First-principles data

* InAl7N5AsP2 [Pm], +2% uniaxial strain along [010], other dimensions held: PET-OMAD-S (machine-learned potential) (remark: without LO-TO splitting) highest phonon wavenumber at q = 0 (without LO–TO splitting) 706 cm⁻¹